Formula & Space group & System & Functional & Remark & Result \\
\hline
Pd4AgSn & C2/m & - & r2SCAN+D3(BJ) & - & DOS within ~0.2 eV of E$_{F}$ 0.370 states/eV per atom \\
tetragonal calcium scandium rhodium phosphide Ca$_{2}$ScRh$_{7}$P$_{3}$ & I-4m2, no. 119 & neutral rhodium monovacancy (V$_{Rh}$) (site 2 of 4), 26-atom simulation cell & HSE12s & - & DOS within ~0.4 eV of E$_{F}$ 0.457 states/eV per atom \\
orthorhombic Sc-Ir-Cu compound Sc$_{3}$Ir$_{2}$Cu (100) & Cmmm, no. 65 & 4.6 Å slab & r2SCAN+SOC & - & electron work function 3.4 eV \\
tetragonal magnesium cadmium zinc oxide Mg$_{2}$CdZnO$_{4}$ (100) & I-42m, no. 121 & 4.7 Å slab & vdW-DF2 & doubtful: the gap is so narrow that the bands may be crossed or inverted & theoretical band gap 0.1 eV \\
α-MoB$_{2}$ & P6/mmm, no. 191 & - & TPSS & - & DOS within ~0.4 eV of E$_{F}$ 0.500 states/eV per atom \\
tetragonal Ca-Zn-In compound Ca$_{2}$Zn$_{2}$In & P4/mbm, no. 127 & neutral interstitial oxygen atom (O$_{i}$), 30-atom supercell, elemental reference states & r2SCAN & doubtful: a label or description may not fit the structure that was computed & formation energy E$_{f}$ -3.7 eV \\
La3AgSnSe7 & P63 & As substituting for Se (site 2 of 3), 1 in 14 & r2SCAN & doubtful & total spin moment m$_{s}$ of the cell 0.333 μB; largest on-site spin moment 0.101 μB \\
trigonal Cd$_{7}$HgSe$_{7}$Te & P3m1, no. 156 & substitutional gallium impurity at the cadmium site (Ga$_{Cd}$) (site 1 of 7), substitution level 1/21 & r2SCAN & - & a 4.386 angstrom; c-axis lattice parameter 28.50 angstrom; average distance from the dopant site to its 4 nearest neighbors 2.484 angstrom; atomic volume change ΔΩ/Ω$_{0}$ -0.148 % \\